Computed values

Compound; Case; Theory; Remark; Enthalpy relative to the separated reactants at 298 K [kJ mol⁻¹]
the product complex of the gas-phase protolysis Ru(CH3)Cp(CO)2 + CH3OH → Ru(CH3O)(CH3)(CO)2 + CpH; singlet; ωB97M-V//ωB97X-D3(BJ); not checked against measurements; 115.3
entrance-channel complex of the gas-phase SnCl2 + CH3CH2OH → Sn(CH3CH2O)Cl + HCl protolysis; spin multiplicity 1; PBE0-D3(BJ)//ωB97X-D3(BJ); not checked against measurements; -74.9
product complex for the gas-phase protonolysis reaction Rh(CH2CHCH2)(CO)2 + HBr → RhBr(CO)2 + CH3CHCH2; spin multiplicity 1; ωB97M-V//ωB97X-D3(BJ); not checked against measurements; -108.9
post-reaction complex of the ligand exchange WO2Cl2 + SiH(CH3)3 → WH(O)2Cl + SiCl(CH3)3 in the gas phase; spin multiplicity 1; PBE0-D3(BJ)//ωB97X-D3(BJ); not checked against measurements; -13.6
an intermediate of the gas-phase ligand exchange Pt(acac)2 + AlI3 → Pt(acac)I + Al(acac)I2; "singlet, with both the old and the new bonds, off the path; acac: acetylacetonate"; r2SCAN-D4//ωB97X-D3(BJ); not checked against measurements; -143.0
intermediate of the gas-phase ligand exchange MgCp2 + Al(CH3)3 → Mg(CH3)Cp + Al(CH3)2Cp; singlet spin state, old bonds retained alongside the new; ωB97M-V//ωB97X-D3(BJ); not checked against measurements; -35.8
reactant complex of the gas-phase protolysis CuI + (CH3)2NNH2 → Cu(CH3N(CH3)NH) + HI; spin multiplicity 1; r2SCAN-D4//ωB97X-D3(BJ); not checked against measurements; -174.1